{"formula": "Mg2Cd3ZnO6", "sg": "C2/m", "xc": "PBE", "energy of mixing from Mg5ZnO6 and Cd5ZnO6 in the C2/m structure [meV/atom]": 30.36}
{"formula": "MgCd4ZnO6", "sg": "Cm", "xc": "AM05", "remark": "doubtful: it includes the strain energy of another functional's geometry", "energy of mixing from Mg5ZnO6 and Cd5ZnO6 in the C2/m structure [meV/atom]": 25.25}